[DFT-r2SCAN] lithium niobate (R3c), LiNbO3-type structure, in hydrostatic tension (remark: past the first instability in r2SCAN): shortest Li-O distance (among the unstrained crystal's neighbours, at the highest stress) = 2.12 Å, longest Li-O distance (among the unstrained crystal's neighbours, at the highest stress) = 2.55 Å, shortest Nb-O distance (among the unstrained crystal's neighbours, at the highest stress) = 1.87 Å, longest Nb-O distance (among the unstrained crystal's neighbours, at the highest stress) = 2.24 Å